Calculated properties

formula  space group  system  theory  remark  result
RuSi  Pnma  -  DFT (PBEsol)  -  wavenumber of the lowest-lying optical phonon at the Brillouin zone centre (negative if imaginary) 133.3 cm^-1
Ba3SrCaO5  Cm  -  HSEsol+SOC  doubtful: the cell and its end members may not have kept one structure  ΔH<sub>mix</sub> relative to Sr<sub>4</sub>CaO<sub>5</sub> (I4/m) and Ba<sub>4</sub>CaO<sub>5</sub> (I4/m) 15.24 meV per atom
tetragonal Fe<sub>2</sub>PtPd  P4/mmm, no. 123  under biaxial strain of +0.8% in the (001) plane  DFT (PBEsol)  without LO-TO splitting  highest Γ-point phonon frequency 246 cm^-1
Ti2W3N5  P-6m2  -  DFT (PBEsol)  -  phonon-limited in-plane resistivity ρ<sub>ab</sub> at 300 K 40.18 micro-ohm cm; phonon-limited resistivity along the c axis at 300 K 74.36 micro-ohm cm; λ 0.454; conduction-electron mean free path at 300 K 5.665 nm